## SrLi2 (P6/mmm)
PBEsol results
theoretical band-gap energy: 0.0 eV

## rock-salt GaN (Fm-3m), -2% biaxial strain in the (111) plane
HSE06 results
theoretical band-gap energy: 2.1 eV
lab value: unstrained GaN (2H, P63mc): band gap = 3.44 eV (direct)

## rhombohedral ZnCdSeTe (R3m, no. 160), at the lattice parameters of HgZnSeTe
HSE06 results
theoretical band-gap energy: 0.8 eV

## tetragonal CaRbCsCl4 (I4mm, no. 107)
HSE06 results
theoretical band-gap energy: 6.3 eV